Computed values

beta-Lu2O7Si2 | r2SCAN meta-GGA | crystal density: 6.24 g/cm^3 | energy above the convex hull of competing phases: -28 meV per atom | cohesive energy Ec: 6.93 eV per atom; vs measured: density 6.23 g/cm³ (thortveitite type, monoclinic)
Cl5Cs2IPd in I4mm | r2SCAN meta-GGA | crystal density: 3.85 g/cm^3 | energy above the convex hull of competing phases: 22 meV per atom | cohesive energy Ec: 2.83 eV per atom
BaFeMnOSe2 in P2_1/m | r2SCAN meta-GGA | crystal density: 5.01 g/cm^3 | energy above the convex hull of competing phases: 4 meV per atom | cohesive energy Ec: 4.57 eV per atom
F8GeRe in P4/mmm | r²SCAN+rVV10 | crystal density: 5.83 g/cm^3 | cohesive energy Ec: 4.25 eV per atom
CdF4Na2 in P2_1/c | r2SCAN meta-GGA | crystal density: 3.88 g/cm^3 | energy above the convex hull of competing phases: 41 meV per atom | cohesive energy Ec: 3.68 eV per atom
AlFe3O6 in R3 | DFT (PBE) | crystal density: 4.92 g/cm^3 | energy above the convex hull of competing phases: 49 meV per atom | cohesive energy Ec: 5.34 eV per atom
MnN4Sc2Ta in Cmcm | r2SCAN meta-GGA | crystal density: 7.54 g/cm^3 | energy above the convex hull of competing phases: 41 meV per atom | cohesive energy Ec: 6.38 eV per atom | density of states at the Fermi energy: 0.04 per eV per atom
LaAu2 in Imma | DFT (PBE) | crystal density: 12.05 g/cm^3 | cohesive energy Ec: 4.26 eV per atom | density of states at the Fermi energy: 0.80 per eV per atom
GaNb2Ti2 in I4/mmm | r2SCAN meta-GGA | crystal density: 6.91 g/cm^3 | energy above the convex hull of competing phases: 35 meV per atom | cohesive energy Ec: 5.27 eV per atom | density of states at the Fermi energy: 0.96 per eV per atom
F6K2RbRh in R3 | r2SCAN meta-GGA | crystal density: 3.67 g/cm^3 | cohesive energy Ec: 3.94 eV per atom
AsCaNa in Pnma | r²SCAN+rVV10 | crystal density: 2.94 g/cm^3 | cohesive energy Ec: 3.15 eV per atom
As4Fe3Sr2 in Ibam | r2SCAN meta-GGA | crystal density: 5.56 g/cm^3 | energy above the convex hull of competing phases: 38 meV per atom | cohesive energy Ec: 3.88 eV per atom | density of states at the Fermi energy: 0.21 per eV per atom
HfCrGe in P4/nmm, no spin | r2SCAN meta-GGA | crystal density: 10.66 g/cm^3 | cohesive energy Ec: 4.93 eV per atom | density of states at the Fermi energy: 0.71 per eV per atom
BiGeLuO8W in I-4 | r2SCAN meta-GGA | crystal density: 8.73 g/cm^3 | energy above the convex hull of competing phases: 23 meV per atom | cohesive energy Ec: 5.79 eV per atom
EuLa2S4 in I-42d | r2SCAN meta-GGA | crystal density: 5.52 g/cm^3 | energy above the convex hull of competing phases: -15 meV per atom | cohesive energy Ec: 5.64 eV per atom
CsRbO in F-43m | r²SCAN+rVV10 | crystal density: 4.10 g/cm^3 | energy above the convex hull of competing phases: 43 meV per atom | cohesive energy Ec: 2.60 eV per atom